Computed values

When a neutral Zr vacancy in ZrTaSi2 (R-3m) (28-atom supercell, referenced to the pure elements) is calculated with DFT-PBE, the E_f is 3.31 eV. When a neutral O interstitial defect in rock-salt zirconium carbide (supercell of 32 atoms, under carbon-rich conditions) is calculated with SevenNet-0 (machine-learned potential), the E_f is 0.07 eV. We ran DFT-r2SCAN on a neutral H interstitial defect in HfTh3Pd12 (P-3m1) (32-atom supercell, referenced to the pure elements) and found that its E_f is 0.65 eV. When a neutral N vacancy (site 3 of 8) in Ge5SiN8 (Pm) (28-atom supercell, referenced to the pure elements) is calculated with DFT (LDA) (remark: doubtful: it includes the strain energy of another functional's geometry), the E_f is 3.15 eV. We ran DFT-PBEsol on a neutral N vacancy in HfZrCN (R3m) (28-atom supercell, referenced to the pure elements) and found that its E_f is 3.15 eV. We ran PET-OMAD-S (machine-learned potential) on a neutral Ir vacancy in SrCaIr3O8 (R3m) (26-atom supercell, referenced to the pure elements) and found that its E_f is 2.23 eV. We ran DFT-PBEsol on a neutral Mo-on-Ti antisite (site 3 of 3) in Ti3MoSi4 (Pmmm) (under -1.5% of biaxial strain in the (010) plane (on the ordered crystal's own axes), 32-atom cell, from the pure elements) and found that its E_f is 1.26 eV. When a neutral Te vacancy in 2H-molybdenum ditelluride (biaxially strained by -2% in the (0001) plane, supercell of 24 atoms, tellurium-rich) is calculated with rev-vdW-DF2, the E_f is 2.55 eV.